Calculated properties

formula, symmetry, case, method, E_f [eV]
HPbSeBr, "C2/m, #12", "neutral interstitial H (H_i), 24-atom cell, from the pure elements", r2SCAN+rVV10, 1.10